Q: What does DFT-r2SCAN give for the niobium tungsten molybdenum telluride NbWMo$_{2}$Te$_{8}$ (P-6m2) (remark: doubtful: it includes the strain energy of another functional's geometry)?
A: The enthalpy of mixing ΔH$_{mix}$ from the P-6m2 end members WMoTe$_{4}$ and NbMoTe$_{4}$ is 2.631 meV per atom.